Relaxed structures from a DFT study of SiFI2 adsorbed on Ni/Si-terminated NiSi(010) (axes b < a < c)

They can include metastable forms and reference structures, such as a clean host or a free molecule. Learned potentials proposed many of the starting structures, and made any amorphous part.

A slab (FI2Ni40Si41), relaxed in rev-vdW-DF2 with the first 32 atoms held:
84
Lattice="11.2008 0 0 -5.6004 10.3126 0 0 0 22.5" pbc="T T F"
Ni 1.742 0.04 6
Ni 7.342 0.04 6
Si -0.473 0.931 6
Si 5.128 0.931 6
Ni 1.058 2.618 6
Ni 6.659 2.618 6
Si 3.273 3.509 6
Si 8.873 3.509 6
Ni 1.742 5.196 6
Ni 7.343 5.196 6
Si -0.473 6.087 6
Si 5.128 6.087 6
Ni 1.058 7.774 6
Ni 6.659 7.774 6
Si -2.328 8.666 6
Si 3.273 8.666 6
Si 2.328 1.647 7.682
Si 7.928 1.647 7.682
Ni -1.058 2.538 7.682
Ni 4.542 2.538 7.682
Si 0.473 4.225 7.682
Si 6.073 4.225 7.682
Ni -1.742 5.117 7.682
Ni 3.858 5.117 7.682
Si -3.273 6.803 7.682
Si 2.328 6.803 7.682
Ni -1.058 7.695 7.682
Ni 4.542 7.695 7.682
Si 0.473 9.382 7.682
Si 6.073 9.382 7.682
Ni -1.742 10.273 7.682
Ni 3.858 10.273 7.682
Si -0.446 0.946 9.313
Ni 1.065 2.634 9.333
Si 3.265 3.518 9.342
Si 8.854 3.527 9.334
Si 5.164 6.079 9.336
Si 3.221 8.669 9.317
Ni 1.766 0.045 9.357
Ni 7.325 0.047 9.363
Si 5.13 0.917 9.368
Ni 6.645 2.638 9.361
Ni 1.741 5.216 9.368
Ni 7.351 5.209 9.354
Si -0.477 6.101 9.361
Ni 1.037 7.787 9.359
Ni 6.686 7.782 9.394
Si -2.311 8.664 9.363
Ni 4.517 7.704 10.922
Ni 3.856 10.3 10.949
Si 2.355 1.645 11.024
Si 7.913 1.643 11.014
Ni -1.084 2.535 10.973
Ni 4.542 2.546 11.015
Si 0.487 4.173 11.019
Ni -1.72 5.105 11.048
Ni 3.878 5.126 10.994
Si 6.015 9.425 10.985
Si 6.082 4.253 11.082
Si -3.274 6.753 11.103
Si 2.333 6.836 11.071
Ni -1.08 7.691 11.085
Si 0.501 9.323 11.102
Ni -1.703 10.266 11.091
Ni 1.648 0.113 12.545
Ni 1.802 5.183 12.538
Si -0.269 6.052 12.546
Ni 6.557 7.846 12.487
Ni 7.393 0.08 12.579
Ni 1.059 2.622 12.569
Ni 6.661 2.649 12.582
Si 8.779 3.453 12.614
Si -2.501 8.7 12.639
Si 3.329 8.681 12.64
Si -0.489 0.929 12.684
Si 5.222 0.931 12.677
Si 3.222 3.435 12.684
Ni 7.302 5.239 12.732
Si 5.132 6.093 12.658
Ni 1.167 7.815 12.77
Si -1.882 8.205 14.837
I -2.706 5.84 15.286
I 0.596 8.281 15.379
F -2.564 9.09 15.996

A slab (FI2Ni40Si41), relaxed in rev-vdW-DF2 with the first 32 atoms held:
84
Lattice="11.2008 0 0 -5.6004 10.3126 0 0 0 22.5" pbc="T T F"
Ni 1.742 0.04 6
Ni 7.342 0.04 6
Si -0.473 0.931 6
Si 5.128 0.931 6
Ni 1.058 2.618 6
Ni 6.659 2.618 6
Si 3.273 3.509 6
Si 8.873 3.509 6
Ni 1.742 5.196 6
Ni 7.343 5.196 6
Si -0.473 6.087 6
Si 5.128 6.087 6
Ni 1.058 7.774 6
Ni 6.659 7.774 6
Si -2.328 8.666 6
Si 3.273 8.666 6
Si 2.328 1.647 7.682
Si 7.928 1.647 7.682
Ni -1.058 2.538 7.682
Ni 4.542 2.538 7.682
Si 0.473 4.225 7.682
Si 6.073 4.225 7.682
Ni -1.742 5.117 7.682
Ni 3.858 5.117 7.682
Si -3.273 6.803 7.682
Si 2.328 6.803 7.682
Ni -1.058 7.695 7.682
Ni 4.542 7.695 7.682
Si 0.473 9.382 7.682
Si 6.073 9.382 7.682
Ni -1.742 10.273 7.682
Ni 3.858 10.273 7.682
Si 5.161 0.935 9.327
Ni 6.672 2.634 9.342
Si 3.243 3.515 9.325
Ni 7.365 5.206 9.348
Si 5.159 6.108 9.324
Ni 1.051 7.778 9.344
Si -2.351 8.676 9.347
Ni 7.353 0.048 9.36
Ni 1.724 0.063 9.41
Si -0.475 0.951 9.351
Ni 1.045 2.634 9.35
Si 8.885 3.506 9.368
Ni 1.733 5.201 9.367
Si -0.463 6.069 9.354
Ni 6.659 7.793 9.363
Si 3.267 8.668 9.354
Ni 4.547 2.559 10.949
Ni 3.885 5.138 10.948
Si 6.078 4.234 11.011
Si 2.327 6.802 11.026
Ni -1.072 7.679 10.993
Ni 4.516 7.686 11.041
Si 0.441 9.372 11.019
Ni -1.725 10.301 10.982
Ni 3.861 10.287 11.019
Si 7.905 1.649 11.06
Si 2.353 1.725 11.061
Ni -1.089 2.542 11.096
Si 0.511 4.151 11.101
Ni -1.71 5.102 11.058
Si -3.264 6.774 11.054
Si 6.036 9.354 11.066
Ni 1.791 0.083 12.478
Ni 7.294 0.066 12.564
Si 5.171 0.911 12.642
Si -0.339 0.955 12.603
Ni 6.597 2.671 12.589
Ni 1.8 5.231 12.576
Ni 7.306 5.223 12.598
Si -0.36 6.058 12.648
Ni 1.039 7.807 12.566
Ni 6.665 7.788 12.601
Si -2.395 8.643 12.615
Si 3.15 8.654 12.637
Si 8.741 3.49 12.693
Si 3.37 3.557 12.666
Si 5.169 6.039 12.666
Ni 1.22 2.688 12.778
Si 10.371 0.77 14.868
I 0.62 2.816 15.419
F 8.958 1.025 15.593
I 5.716 9.017 15.864

A slab (FI2Ni40Si41), relaxed in rev-vdW-DF2 with the first 32 atoms held:
84
Lattice="11.2008 0 0 -5.6004 10.3126 0 0 0 22.5" pbc="T T F"
Ni 1.742 0.04 6
Ni 7.342 0.04 6
Si -0.473 0.931 6
Si 5.128 0.931 6
Ni 1.058 2.618 6
Ni 6.659 2.618 6
Si 3.273 3.509 6
Si 8.873 3.509 6
Ni 1.742 5.196 6
Ni 7.343 5.196 6
Si -0.473 6.087 6
Si 5.128 6.087 6
Ni 1.058 7.774 6
Ni 6.659 7.774 6
Si -2.328 8.666 6
Si 3.273 8.666 6
Si 2.328 1.647 7.682
Si 7.928 1.647 7.682
Ni -1.058 2.538 7.682
Ni 4.542 2.538 7.682
Si 0.473 4.225 7.682
Si 6.073 4.225 7.682
Ni -1.742 5.117 7.682
Ni 3.858 5.117 7.682
Si -3.273 6.803 7.682
Si 2.328 6.803 7.682
Ni -1.058 7.695 7.682
Ni 4.542 7.695 7.682
Si 0.473 9.382 7.682
Si 6.073 9.382 7.682
Ni -1.742 10.273 7.682
Ni 3.858 10.273 7.682
Ni 7.371 0.043 9.35
Si 5.157 0.942 9.322
Si 3.262 3.523 9.346
Si 8.848 3.513 9.336
Si -0.423 6.085 9.317
Ni 6.638 7.788 9.348
Si -2.369 8.681 9.312
Ni 1.729 0.05 9.368
Si -0.461 0.922 9.354
Ni 1.056 2.637 9.367
Ni 6.66 2.631 9.354
Ni 1.757 5.208 9.352
Ni 7.321 5.219 9.394
Si 5.113 6.106 9.355
Ni 1.079 7.787 9.356
Si 3.286 8.646 9.377
Ni -1.728 5.14 10.939
Ni -1.064 7.719 10.908
Si 2.331 1.637 11.028
Si 7.957 1.631 11.037
Ni -1.058 2.547 10.993
Ni 4.518 2.537 11.005
Si 6.058 4.195 11.049
Ni 3.862 5.119 11.043
Si -3.255 6.873 11.049
Si 0.459 9.402 10.999
Ni -1.716 10.294 10.967
Si 0.467 4.266 11.071
Si 2.269 6.739 11.102
Ni 4.499 7.669 11.118
Si 6.094 9.298 11.095
Ni 3.889 10.258 11.052
Ni 7.427 5.225 12.487
Ni 1.797 0.058 12.565
Ni 7.293 0.086 12.575
Si -0.358 0.907 12.627
Ni 1.041 2.647 12.557
Ni 6.672 2.636 12.569
Si 3.144 3.491 12.615
Si 8.826 3.472 12.64
Si -0.543 6.098 12.643
Si 5.307 6.06 12.602
Ni 0.949 7.833 12.566
Si 3.099 8.667 12.629
Si 5.163 0.915 12.671
Si -2.238 8.679 12.663
Ni 1.629 5.241 12.761
Ni 6.802 7.835 12.764
Si 4.701 6.029 14.843
I 5.885 8.251 15.325
I 2.219 5.958 15.374
F 5.344 4.97 15.868

A slab (FI2Ni40Si41), relaxed in rev-vdW-DF2 with the first 32 atoms held:
84
Lattice="11.2008 0 0 -5.6004 10.3126 0 0 0 22.5" pbc="T T F"
Ni 1.742 0.04 6
Ni 7.342 0.04 6
Si -0.473 0.931 6
Si 5.128 0.931 6
Ni 1.058 2.618 6
Ni 6.659 2.618 6
Si 3.273 3.509 6
Si 8.873 3.509 6
Ni 1.742 5.196 6
Ni 7.343 5.196 6
Si -0.473 6.087 6
Si 5.128 6.087 6
Ni 1.058 7.774 6
Ni 6.659 7.774 6
Si -2.328 8.666 6
Si 3.273 8.666 6
Si 2.328 1.647 7.682
Si 7.928 1.647 7.682
Ni -1.058 2.538 7.682
Ni 4.542 2.538 7.682
Si 0.473 4.225 7.682
Si 6.073 4.225 7.682
Ni -1.742 5.117 7.682
Ni 3.858 5.117 7.682
Si -3.273 6.803 7.682
Si 2.328 6.803 7.682
Ni -1.058 7.695 7.682
Ni 4.542 7.695 7.682
Si 0.473 9.382 7.682
Si 6.073 9.382 7.682
Ni -1.742 10.273 7.682
Ni 3.858 10.273 7.682
Ni 7.357 0.049 9.346
Si -0.46 0.929 9.35
Si 5.16 0.947 9.316
Ni 1.038 2.628 9.344
Si 3.234 3.498 9.321
Si 5.167 6.116 9.327
Ni 1.744 0.04 9.362
Ni 6.671 2.638 9.355
Si 8.883 3.533 9.365
Ni 1.715 5.205 9.382
Ni 7.361 5.215 9.359
Si -0.492 6.096 9.37
Ni 1.054 7.784 9.357
Ni 6.67 7.793 9.361
Si -2.337 8.642 9.364
Si 3.289 8.683 9.356
Ni 3.857 5.114 10.9
Ni -1.736 10.3 10.947
Si 7.93 1.62 11.034
Si 2.329 1.664 11.021
Ni -1.078 2.536 11.048
Ni 4.51 2.533 10.988
Si 6.039 4.22 11.009
Si 2.378 6.839 10.999
Ni 4.564 7.715 11.046
Si 0.442 9.384 11.011
Ni 3.909 10.29 11.043
Si 0.456 4.193 11.056
Ni -1.736 5.119 11.111
Si -3.3 6.792 11.11
Ni -1.083 7.685 11.077
Si 6.123 9.344 11.097
Ni 6.599 2.615 12.543
Ni 1.813 5.241 12.492
Ni 1.112 7.845 12.537
Ni 1.778 0.114 12.59
Ni 7.304 0.063 12.561
Ni 1.104 2.669 12.603
Si 8.708 3.455 12.632
Si 5.11 6.025 12.596
Si -0.3 6.099 12.645
Si -2.349 8.738 12.64
Si -0.367 0.94 12.679
Si 5.146 0.874 12.666
Si 3.257 3.497 12.673
Ni 7.25 5.181 12.676
Si 3.218 8.688 12.671
Ni 6.703 7.778 12.751
Si 7.531 5.756 14.76
I -1.04 6.167 15.257
I 6.414 7.965 15.534
F 7.202 4.816 16.034

A slab (FI2Ni40Si41), relaxed in rev-vdW-DF2 with the first 32 atoms held:
84
Lattice="11.2008 0 0 -5.6004 10.3126 0 0 0 22.5" pbc="T T F"
Ni 1.742 0.04 6
Ni 7.342 0.04 6
Si -0.473 0.931 6
Si 5.128 0.931 6
Ni 1.058 2.618 6
Ni 6.659 2.618 6
Si 3.273 3.509 6
Si 8.873 3.509 6
Ni 1.742 5.196 6
Ni 7.343 5.196 6
Si -0.473 6.087 6
Si 5.128 6.087 6
Ni 1.058 7.774 6
Ni 6.659 7.774 6
Si -2.328 8.666 6
Si 3.273 8.666 6
Si 2.328 1.647 7.682
Si 7.928 1.647 7.682
Ni -1.058 2.538 7.682
Ni 4.542 2.538 7.682
Si 0.473 4.225 7.682
Si 6.073 4.225 7.682
Ni -1.742 5.117 7.682
Ni 3.858 5.117 7.682
Si -3.273 6.803 7.682
Si 2.328 6.803 7.682
Ni -1.058 7.695 7.682
Ni 4.542 7.695 7.682
Si 0.473 9.382 7.682
Si 6.073 9.382 7.682
Ni -1.742 10.273 7.682
Ni 3.858 10.273 7.682
Si -0.431 0.95 9.312
Si 5.164 6.069 9.32
Ni 1.031 7.78 9.347
Si 3.226 8.676 9.311
Ni 1.772 0.05 9.354
Ni 7.319 0.056 9.382
Si 5.115 0.939 9.364
Ni 1.068 2.639 9.354
Ni 6.645 2.629 9.368
Si 3.272 3.502 9.361
Si 8.873 3.538 9.35
Ni 1.732 5.208 9.392
Ni 7.355 5.205 9.351
Si -0.494 6.098 9.37
Ni 6.681 7.78 9.355
Si -2.31 8.661 9.375
Ni 4.554 7.69 10.89
Ni 3.883 10.296 10.925
Si 7.968 1.672 11.012
Ni -1.067 2.555 10.992
Si 0.462 4.214 11.045
Si 6.04 4.226 11.028
Ni 3.87 5.118 10.992
Si 2.385 6.855 11.011
Si 6.036 9.403 10.985
Si 2.326 1.638 11.06
Ni 4.505 2.532 11.09
Ni -1.712 5.135 11.097
Si -3.313 6.755 11.076
Ni -1.095 7.687 11.121
Si 0.472 9.323 11.062
Ni -1.726 10.275 11.075
Ni 7.443 0.042 12.493
Ni 6.684 2.657 12.549
Ni 1.774 5.269 12.513
Ni 6.525 7.813 12.549
Ni 1.631 0.092 12.566
Si 5.312 0.901 12.621
Ni 1.03 2.652 12.58
Ni 7.274 5.199 12.601
Si -2.57 8.668 12.581
Si 3.392 8.662 12.627
Si -0.492 0.927 12.671
Si 3.163 3.51 12.691
Si 8.794 3.49 12.666
Si 5.132 6.034 12.683
Si -0.317 6.132 12.684
Ni 1.208 7.84 12.7
Si 0.506 8.199 14.725
I 4.563 0.093 15.209
I -1.4 6.192 15.17
F 1.31 8.2 16.122
